First-principles data

[r2SCAN+rVV10] CdTe in P42/mnm: density = 5.47 g/cm³, cohesive energy = 2.38 eV/atom; vs expt.: CdTe (F-43m): density 5.84 g/cm³; CdTe (β, F-43m): cohesive energy 2.08 eV per atom (298 K)
[r²SCAN] ErRu3Si2 in #74: density = 9.30 g/cm³, energy above competing phases = 99 meV/atom, states at Fermi level = 0.76 per eV per atom
[r2SCANh] Si39C41 in #5: density = 3.25 g/cm³, energy above competing phases = 39 meV/atom
[r²SCAN] Ru7RhGe12 in #81: density = 9.11 g/cm³, energy above competing phases = 36 meV/atom, cohesive energy = 5.11 eV/atom, states at Fermi level = 0.37 per eV per atom
[r²SCAN] CsHf2N3 in #166: density = 9.52 g/cm³, energy above competing phases = 62 meV/atom, cohesive energy = 6.04 eV/atom
[r²SCAN] VO(AsO4) in #62: density = 3.77 g/cm³, energy above competing phases = -18 meV/atom, cohesive energy = 4.97 eV/atom
[r²SCAN] TaWCN in #25: density = 15.29 g/cm³, energy above competing phases = 46 meV/atom, cohesive energy = 7.80 eV/atom, states at Fermi level = 0.07 per eV per atom
[r2SCAN+rVV10] Ca5Ag4Mg5F24 in P21/c: density = 4.30 g/cm³, energy above competing phases = 22 meV/atom, cohesive energy = 4.88 eV/atom